Computed values

1. orthorhombic YCa$_3$Te$_4$ (space group Cmmm): r²SCAN+rVV10 G 29.9 GPa, Young's modulus 74.2 GPa, transverse contraction ratio 0.24, density 4.84 g/cm^3, bulk modulus under hydrostatic loading 47.6 GPa, universal elastic anisotropy (A$_U$) 1.1
2. orthorhombic ZnSc$_2$P (space group Amm2): r2SCAN bare conduction-electron plasma energy E$_p$ 3.37 eV, minimum principal-axis bare plasma energy ħω_p,min 2.55 eV, energy of the lowest plasmon mode 16.01 eV, solar absorptance α$_s$ (opaque) 54 %, T$_{vis}$ of a 10 nm film 42 %, width of the hyperbolic region 0.00 eV
3. orthorhombic Rb$_3$SeI (space group Pnma): r²SCAN+rVV10 n(Rb 4p) per atom summed over filled states 6.0, barycentre of the filled part of the Rb 4p band referenced to the valence band edge E$_v$ -11.10 eV, n(Se 4p) per atom summed over filled states 5.4, barycentre of the filled part of the Se 4p band referenced to the valence band edge E$_v$ -0.26 eV, n(I 5p) per atom summed over filled states 5.7, barycentre of the filled part of the I 5p band referenced to the valence band edge E$_v$ -2.73 eV
4. rhombohedral ZnIr$_2$Sc$_4$ (space group R$\bar{3}$m): r2SCAN average imaginary part of the interband relative permittivity (800–2500 nm) 24